KCoTeO<sub>6</sub> (space group P312, no. 149) by r2SCAN+U → mean K Bader volume 20.6 Å³, mean Co Bader volume 6.5 Å³, mean Te Bader volume 8.8 Å³, mean O Bader volume 15.3 Å³
DyCuSb<sub>2</sub> (space group P4/nmm, no. 129) by r2SCAN → mean Dy Bader volume 17.5 Å³, mean Cu Bader volume 14.9 Å³, mean Sb Bader volume 29.1 Å³
SrHgZn<sub>2</sub>F<sub>8</sub> (space group I-4, no. 82) by r2SCAN → mean Sr Bader volume 15.7 Å³, mean Hg Bader volume 16.9 Å³, mean Zn Bader volume 9.9 Å³, mean F Bader volume 14.0 Å³
SmRh<sub>3</sub>Si<sub>2</sub> (space group P6/mmm, no. 191) by r2SCAN → mean Sm Bader volume 17.8 Å³, mean Rh Bader volume 18.5 Å³, mean Si Bader volume 11.7 Å³
ScNi<sub>4</sub>In (space group F-43m, no. 216) by r2SCAN → mean Sc Bader volume 10.3 Å³, mean Ni Bader volume 13.1 Å³, mean In Bader volume 17.0 Å³
Au<sub>3</sub>SbS<sub>3</sub> (space group P2<sub>1</sub>/c, no. 14) by r2SCAN+rVV10 → mean Au Bader volume 22.4 Å³, mean Sb Bader volume 21.2 Å³, mean S Bader volume 21.7 Å³
Fe<sub>2</sub>Co<sub>3</sub>Al (space group Cmmm, no. 65) by r2SCAN → mean Fe Bader volume 10.9 Å³, mean Co Bader volume 13.7 Å³, mean Al Bader volume 5.6 Å³
NpHICl (space group R3m) by r2SCAN+rVV10 → mean Np Bader volume 20.2 Å³, mean H Bader volume 7.6 Å³, mean I Bader volume 40.8 Å³, mean Cl Bader volume 29.8 Å³
Co<sub>3</sub>Ni (space group Cmmm, no. 65) by r2SCAN → mean Co Bader volume 10.6 Å³, mean Ni Bader volume 10.9 Å³
Mg2HfRh5B2 (space group P4/mbm) by r2SCAN → mean Mg Bader volume 5.5 Å³, mean Hf Bader volume 12.4 Å³, mean Rh Bader volume 19.4 Å³, mean B Bader volume 7.7 Å³
Y<sub>2</sub>HfZrP<sub>4</sub> (space group P2/m, no. 10) by r2SCAN → mean Y Bader volume 14.6 Å³, mean Hf Bader volume 13.6 Å³, mean Zr Bader volume 13.8 Å³, mean P Bader volume 26.3 Å³
holmium diboride (HoB<sub>2</sub>) (space group P6/mmm, no. 191) by r2SCAN → mean Ho Bader volume 13.9 Å³, mean B Bader volume 10.9 Å³
Na2CdF4 (space group Pbam) by r2SCAN → mean Na Bader volume 8.4 Å³, mean Cd Bader volume 14.1 Å³, mean F Bader volume 15.7 Å³
MnPdAs (space group P2<sub>1</sub>/m, no. 11) by r2SCAN → mean Mn Bader volume 10.9 Å³, mean Pd Bader volume 17.6 Å³, mean As Bader volume 18.5 Å³
Mg<sub>2</sub>Rh<sub>2</sub>Ga (space group P4/mbm, no. 127) by r2SCAN → mean Mg Bader volume 6.1 Å³, mean Rh Bader volume 26.2 Å³, mean Ga Bader volume 17.2 Å³
Ca<sub>2</sub>PdPtGe<sub>4</sub> (space group Amm2, no. 38) by r2SCAN → mean Ca Bader volume 13.4 Å³, mean Pd Bader volume 20.8 Å³, mean Pt Bader volume 24.0 Å³, mean Ge Bader volume 20.7 Å³